DFT results

Mo4S5Te3 (Pm), point defect Sb_Te (site 1 of 3), 1/6 substitution
functional: BEEF-vdW
remark: doubtful: the moment doesn't fit the electron count, so bands are partly filled on this k-mesh
theoretical largest eigenvalue gap in the neighborhood of the Fermi level: 0.556 eV
theoretical occupied-unoccupied gap: 0.000 eV

(110)-oriented Al4NiIr2Ru surface (P4mm), 6.3 Å thick film
functional: SOGGA
remark: doubtful: it includes the strain energy of another functional's geometry
surface formation energy: 2.4 J/m^2

(110)-oriented Cu7Ag3 surface (P4mm), 3.9 Å thick film
functional: r2SCAN meta-GGA
avg. NN distance rNN: 2.467 Å
film thickness measured between the outermost atomic centers: 2.077 Å
minimum nearest-neighbour distance: 2.371 Å

RuAgKCl6 (P312), point defect K_i⁰, 27-atom host supercell
functional: r2SCAN meta-GGA
total spin moment per cell: 5 μ_B
largest atomic spin magnetic moment: 1.155 μ_B